DFT results

CdPb₄STe₄ (space group R3m), (11-20)-oriented surface, 6.6-Å-thick slab; SCAN (remark: doubtful: it includes the strain energy of another functional's geometry); surface energy: 0.4 J/m²
baddeleyite (zirconium(IV) oxide), (010)-oriented surface, 10.4-Å-thick slab; PBEsol; mean distance to the nearest neighbour: 2.027 Å; distance between the film's outermost nuclei: 9.402 Å; shortest distance between two atoms: 1.908 Å
rock-salt YSb (space group Fm-3m); PBE (remark: doubtful: it includes the strain energy of another functional's geometry); formation energy: -1.2 eV per atom [lab value: formation enthalpy -53 kcal/mol (NaCl type)]
O₄Pb₃Sn (space group I4mm), isolated sheet, 1 layer thick; rev-vdW-DF2 (remark: doubtful); ionization potential: 5.2 eV
ordered GaP₀.₂₅As₀.₇₅ (space group R3m), (11-20)-oriented surface, 6.0-Å-thick slab; PBE; surface energy: 0.6 J/m²
ScTaRuFe (space group P4mm); SevenNet-l3i5 (machine-learned potential); formation energy: -0.4 eV per atom
zinc-blende SiGe (space group F-43m); HSE06 (remark: doubtful: it includes the strain energy of another functional's geometry); energy of mixing from Si and Ge in the Fd-3m structure: 41.41 meV/atom
NbSi₄W (space group C2/m), neutral silicon vacancy (VSi) (next to 2 Nb, 5 Si and 3 W), periodic cell with 36 atoms; optB88-vdW; density of states within about 0.4 eV of the Fermi level: 0.357 states/eV per atom
ilmenite-type lithium metatantalate; r2SCAN+D3(BJ); mean electronic relative permittivity: 3.910; long-wavelength refractive index (mean over directions): 1.977; birefringence (extraordinary less ordinary index): -0.323 [lab value: LiTaO3 (R3c): electronic permittivity 4.527 (single crystal, along c, 300 K, polarized infrared reflectivity), refractive index 2.175 (single crystal, at 589 nm), size of the birefringence 0.002 (at 632.8 nm)]
Pt₃S₄Se₂, isolated sheet; HSE06 (remark: doubtful: it includes the strain energy of another functional's geometry); energy of mixing from PtSe2 and PtS2 as such sheets: 4.874 meV/atom
ZnIn2S4, neutral In vacancy (4-fold site) in a sheet, 28-atom cell; PBE+D3 (remark: doubtful); work function: 6.7 eV
CuGaSSe (space group Cc); PBE; shortest distance between two atoms: 2.295 Å
ordered HfSe₀.₇₅S₁.₂₅, isolated sheet; HSEsol; electron affinity: 5.1 eV
Pb3SSeTe (space group P3m1), (11-20) surface, 4.3 Å film; HSE06@PBE; electron affinity: 3.1 eV
COSc₂ (space group P-6m2), neutral copper in an interstitial position (Cuᵢ), periodic cell with 32 atoms; PBE; largest shift of a host atom: 0.165 Å
MoNiSi (space group F-43m), (110)-oriented surface, 5.9-Å-thick slab; PBE; work function: 4.7 eV